DFT results

At the DFT (r2SCAN) level, a neutral As vacancy in Ca2Mg4AsN3 (Cm) (50-atom cell) shows a net spin moment of the cell of 1 μB and a largest spin moment on one atom of 0.031 μB. At the DFT (PBEsol) level, Mn substituting for Zn (site 3 of 3) in MgZnO2 (P3m1) (16.7% Mn) shows a net spin moment of the cell of 4.938 μB and a largest spin moment on one atom of 3.820 μB. At the RPBE+D3 level, a neutral N monovacancy (site 5 of 8) in ordered Ge0.5Si2.5N4 (Pm, No. 6) (simulation box of 28 atoms) (remark: doubtful) shows a net spin moment of the cell of 0.499 μB and a largest spin moment on one atom of 0.073 μB. According to DFT (PBEsol), a neutral Si monovacancy in Y2GeSiO7 (Cm, No. 8) (simulation box of 55 atoms) has a net spin moment of the cell of 4 μB and a largest spin moment on one atom of 1.072 μB.